B2 AgSc (space group Pm-3m), at a pressure of 2.5 GPa | DFT-PBEsol | e-ph coupling constant: 0.382 | electron MFP at 300 K: 5.007 nm